Simulation summary

1. AuAl₇ [Fm-3m, cubic], point defect Cᵢ (q = 0), gold-rich, 64 atoms/cell: DFT (LDA) (remark: doubtful: it includes the strain energy of another functional's geometry) energy of formation 1.06 eV
2. CaLa₄Ag₅ [P4/mmm, tetragonal], point defect Ca_La (q = 0) (site 1 of 2), 40-site supercell, all Δμ = 0 relative to the elemental phases: DFT-HSE06 (remark: doubtful: it includes the strain energy of another functional's geometry) energy of formation 0.03 eV
3. IrB [P63/mmc], neutral H interstitial, 32-atom cell, Ir-rich: DFT (LDA) (remark: doubtful: it includes the strain energy of another functional's geometry) energy of formation 1.41 eV
4. CaZn [Cmcm, orthorhombic], point defect Caᵢ (q = 0), calcium-rich, 24 atoms/cell: DFT-HSE06 (remark: doubtful: it includes the strain energy of another functional's geometry) energy of formation 2.10 eV
5. Sr₂Pt₃PdAl₄ [P-4m2, tetragonal], point defect V_Sr (q = 0), 30-site supercell, all Δμ = 0 relative to the elemental phases: vdW-DF2 (remark: doubtful: it includes the strain energy of another functional's geometry) energy of formation 2.25 eV
6. Hf₂ZrTiS₈ [P3m1, trigonal], point defect V_S (q = 0) (site 8 of 8), 36-site supercell, all Δμ = 0 relative to the elemental phases: DFT (LDA) (remark: doubtful: it includes the strain energy of another functional's geometry) energy of formation 4.01 eV
7. zirconium monochloride, point defect Cl_Zr (q = 0) in a sheet, zirconium-rich, 36 atoms/cell: DFT-HSE06 (remark: doubtful: it includes the strain energy of another functional's geometry) energy of formation 3.07 eV
8. TaCo₆Al₅ [Cmmm, orthorhombic], point defect V_Al (q = 0) (site 3 of 3), 36-site supercell, all Δμ = 0 relative to the elemental phases: DFT-HSE06 (remark: doubtful: it includes the strain energy of another functional's geometry) energy of formation 3.82 eV
9. Pd12Au3Sb [P4/mmm], neutral Pd vacancy (site 4 of 5), 32-atom cell, from the pure elements: GAM (remark: doubtful: it includes the strain energy of another functional's geometry) energy of formation 0.95 eV
10. ZrTaNb₂ [P4/mmm, tetragonal], point defect V_Zr (q = 0), 32-site supercell, all Δμ = 0 relative to the elemental phases: DFT-r2SCAN energy of formation 2.70 eV
11. Cs4SSe [R-3m], neutral S vacancy, 24-atom cell, from the pure elements: SCAN (remark: doubtful: it includes the strain energy of another functional's geometry) energy of formation 4.19 eV
12. BaSrCoWO₆ [F-43m, cubic], point defect V_Ba (q = 0), 40-site supercell, all Δμ = 0 relative to the elemental phases: DFT-PBEsol (remark: not the ground state) energy of formation 5.97 eV
13. SrAg₆As₂ [P4/mmm, tetragonal], point defect V_Sr (q = 0), 36-site supercell, all Δμ = 0 relative to the elemental phases: r2SCAN+SOC (remark: doubtful: it includes the strain energy of another functional's geometry) energy of formation 3.91 eV
14. cubic strontium titanate [Pm-3m, cubic], point defect Ti_Sr (q = 0), 40-site supercell, all Δμ = 0 relative to the elemental phases: DFT-r2SCAN (remark: doubtful: the cell's symmetry or starting geometry may have kept it from a lower structure) energy of formation 4.49 eV
15. KInTe₂ [I4/mcm, tetragonal], point defect Teᵢ (q = 0), 32-site supercell, all Δμ = 0 relative to the elemental phases: mBEEF (remark: doubtful: it includes the strain energy of another functional's geometry) energy of formation 1.40 eV
16. HfZrSe3Te [C2/m], neutral Zr-on-Hf antisite, 36-atom cell, from the pure elements: rMS-RPBEl (remark: doubtful: it includes the strain energy of another functional's geometry) energy of formation -0.15 eV
17. LaAgSeTe [P21/c], neutral Se-on-Te antisite, 32-atom cell, from the pure elements: r2SCAN-L (remark: doubtful: it includes the strain energy of another functional's geometry) energy of formation -0.33 eV
18. WPd₁₂Sn₃ [P4/mmm, tetragonal], point defect W_Sn (q = 0) (site 2 of 2), 32-site supercell, all Δμ = 0 relative to the elemental phases: DFT-HSE06 (remark: doubtful: it includes the strain energy of another functional's geometry) energy of formation 3.77 eV
19. Cd2SSe [P-1], neutral Se vacancy (site 2 of 2), 36-atom cell, from the pure elements: DFT-PBEsol energy of formation 1.50 eV
20. VMoC [P3m1, trigonal], point defect v_Mo (q = 0), 27-site supercell, all Δμ = 0 relative to the elemental phases: DFT (LDA) (remark: doubtful: it includes the strain energy of another functional's geometry) energy of formation 4.21 eV
21. La₃Cu₈Zn [P3m1, trigonal], point defect La_Cu (q = 0) (next to 6 Cu and 6 La), 36-site supercell, all Δμ = 0 relative to the elemental phases: DFT-HSE06 (remark: doubtful: it includes the strain energy of another functional's geometry) energy of formation 1.79 eV
22. VNi₆Si [P4/mmm, tetragonal], point defect v_V (q = 0), 32-site supercell, all Δμ = 0 relative to the elemental phases: r2SCAN+rVV10 (remark: doubtful: it includes the strain energy of another functional's geometry) energy of formation 2.03 eV
23. AgZn7Ga4 [P-3m1], neutral Ag vacancy, 48-atom cell, from the pure elements: N12 (remark: doubtful: it includes the strain energy of another functional's geometry) energy of formation 0.86 eV
24. Nb4AlC2As [P-6m2], neutral As-on-Nb antisite (site 2 of 2), 32-atom cell, from the pure elements: PET-MAD-S 1.6 (machine-learned potential) energy of formation 3.97 eV
25. TaNb₇AsP₇ [P2, monoclinic], point defect V_Nb (q = 0) (site 5 of 5), 32-site supercell, all Δμ = 0 relative to the elemental phases: DFT-r2SCAN energy of formation 4.76 eV
26. Y2Pd3RhGe4 [P-4m2], neutral Pd vacancy (5-fold site), 40-atom cell, from the pure elements: DFT-r2SCAN energy of formation 1.46 eV
27. TiNb4WC4 [P-1], neutral Nb vacancy (site 2 of 2), 30-atom cell, from the pure elements: r2SCAN+SOC (remark: doubtful: it includes the strain energy of another functional's geometry) energy of formation 4.16 eV
28. GeSi₇ [Pmn2₁, orthorhombic], point defect V_Si (q = 0) (site 7 of 7), silicon-rich, 32 atoms/cell: DFT-PBEsol energy of formation 2.63 eV
29. CsZn4As3 [P4/mmm], neutral As vacancy (8-fold site), 32-atom cell, from the pure elements: DFT-HSE06 (remark: doubtful: it includes the strain energy of another functional's geometry) energy of formation 2.05 eV
30. SnPt₂S₂Se₄ [P3m1, trigonal], point defect V_Se (q = 0) (site 2 of 4), 36-site supercell, all Δμ = 0 relative to the elemental phases: r2SCAN+D3(BJ)-ATM (remark: doubtful: it includes the strain energy of another functional's geometry) energy of formation 2.24 eV
31. BaAu₁₁Zn [P-1, triclinic], point defect Nᵢ (q = 0), 26-site supercell, all Δμ = 0 relative to the elemental phases: SOGGA (remark: doubtful: it includes the strain energy of another functional's geometry) energy of formation 2.10 eV
32. In5GaP2Sb4 [Cm], neutral In vacancy (site 3 of 5), 24-atom cell, from the pure elements: DFT-PBEsol (remark: doubtful: it relaxed to a cell whose proportions differ from the given one's by over 8%) energy of formation 2.32 eV